First-principles data

At the HSE06 level, the (010) surface of Mg4La2PtPd in Amm2 (8.5 Å film) (remark: doubtful: it includes the strain energy of another functional's geometry) shows a surface energy of 1.00 J/m².
At the PBEsol level, a (110)-oriented Bi2In3Sr2 surface in C2/m, monoclinic (4.7 Å thick film) shows a surface energy of 0.49 J/m².
According to r2SCAN, the (001) surface of Rh4Ni in I4/mmm (18.2 Å film) has a surface energy of 2.70 J/m².
According to r2SCAN, a (010)-oriented LuO4W surface in P2/c, monoclinic (16.4 Å thick film) has a surface energy of 0.84 J/m².
According to PBEsol, a (101)-oriented Ba3Sr4 surface in I4/mmm, tetragonal (4.7 Å thick film) has a surface energy of 0.41 J/m².
At the PBEsol level, the (100) surface of ZnTa2O6 in P42/mnm (7.1 Å film) shows a surface energy of 1.04 J/m².
At the EAM (force field) level, a (110)-oriented Ag5Zr3 surface in P4/mmm, tetragonal (11.8 Å thick film) shows a surface energy of 1.14 J/m².
At the r2SCAN level, the (100) surface of In2Ga3As2Sb3 in Imm2 (8.6 Å film) shows a surface energy of 0.52 J/m².
According to r2SCAN, a (110)-oriented IrNi4Zn5 surface in P4/mmm, tetragonal (6.2 Å thick film) (remark: doubtful: it includes the strain energy of another functional's geometry) has a surface energy of 1.77 J/m².
According to HSEsol+SOC, a (110)-oriented IrPtRh2 surface in P4/mmm, tetragonal (7.6 Å thick film) (remark: doubtful: it includes the strain energy of another functional's geometry) has a surface energy of 3.01 J/m².
At the PBEsol level, a (110)-oriented HgTm surface in Pm-3m, cubic (10.4 Å thick film) shows a surface energy of 0.88 J/m².
According to MACE-MPA-0 (machine-learned potential), a (110)-oriented Ga4Rh5Ti surface in P4/mmm, tetragonal (8.3 Å thick film) has a surface energy of 1.23 J/m².
According to r2SCAN, a (100)-oriented Bi4SbY5 surface in I4/m, tetragonal (9.8 Å thick film) has a surface energy of 0.78 J/m².
At the PBEsol level, the (101) surface of Co4Pt3 in I4/mmm (7.9 Å film) shows a surface energy of 2.50 J/m².
According to HSE06, the (11-20) surface of Sr2PtNiO6 in R-3 (8.3 Å film) (remark: doubtful: it includes the strain energy of another functional's geometry) has a surface energy of 1.13 J/m².
At the LDA level, a (100)-oriented Bi2RhY surface in P4/nmm, tetragonal (4.5 Å thick film) (remark: doubtful: it includes the strain energy of another functional's geometry) shows a surface energy of 0.76 J/m².